First-principles data

1. cubic rubidium hexafluorogermanate: optB88-vdW calculated electronic band gap 6.32 eV
2. monoclinic Cs2Cd2SPo2 in C2/m: r²SCAN+SOC calculated electronic band gap 0.93 eV
3. monoclinic Ga2TaNbO8 in P2: HSEsol+SOC calculated electronic band gap 4.92 eV
4. Si3CN4 in Pm: r2SCAN calculated electronic band gap 1.28 eV
5. rhombohedral Ga5P2As2Sb in R3m, on the lattice of In5P2As2Sb: TASK calculated electronic band gap 0.00 eV
6. tetragonal Cs2BaMgI2Br4 in I4/mmm: SG4 calculated electronic band gap 3.78 eV
7. orthorhombic Ba2Cd2Au4ZnHg in C222: HISS calculated electronic band gap 0.00 eV
8. monoclinic In3GaP3As in Cm, on the lattice of In3GaP3Sb: r2SCAN calculated electronic band gap 0.44 eV
9. orthorhombic Sc9Ni2Pd in Immm: optB88-vdW calculated electronic band gap 0.00 eV
10. orthorhombic CrNi5 in Cmmm: vdW-DF-C09 calculated electronic band gap 0.00 eV
11. cubic Ba2SrWO6 in Fm-3m, on the lattice of Ba2CaWO6: HSE06 calculated electronic band gap 4.42 eV
12. B2AsSb in R3m, +1.5% uniaxial strain along [1-100]: GW (G₀W₀@HSE06) calculated electronic band gap 1.26 eV
13. cubic TiIrCoAl in F-43m: r²SCAN+rVV10 calculated electronic band gap 0.00 eV
14. tetragonal Bi3O4Cl in P4/mmm, on the lattice of Bi3O4Br: PBEsol calculated electronic band gap 0.84 eV; vs measured: unstrained Bi3O4Cl (phase not stated): optical gap = 2.79 eV (powder)
15. tetragonal silicon disulfide, -0.8% biaxial strain in the (110) plane: PBEsol calculated electronic band gap 2.88 eV
16. cubic rubidium auride (RbAu) in Fm-3m, on the lattice of CsAu: ωB97X calculated electronic band gap 6.31 eV
17. AgMg2GaS4 in I-42m: DD-r²SCANH calculated electronic band gap 4.01 eV
18. triclinic NiO2F2 in P-1: HSE06 calculated electronic band gap 2.17 eV
19. rhombohedral RbAg2YCl6 in R-3: HSE06 calculated electronic band gap 4.70 eV
20. rhombohedral RbCrF6 in R-3: HSE06 (remark: doubtful) calculated electronic band gap 2.93 eV
21. tetragonal Ru2PdSi2 in P4/mbm: r2SCAN calculated electronic band gap 0.00 eV
22. monoclinic AcLaTl2S4 in P2/m: HSE12s calculated electronic band gap 2.72 eV
23. trigonal TaNbSi2C4 in P3m1, -4.5% biaxial strain in the (10-10) plane: LDA calculated electronic band gap 0.00 eV
24. Nb6Cu5Rh in C2/m: HSE06 calculated electronic band gap 0.00 eV